DFT results

Task: estimate the GGA-PBEsol result for W3Ti2Si2C7 (space group R3m) (+2% uniaxial strain along [0001], other dimensions held).
Answer: computed band gap E$_g$ 0.00 eV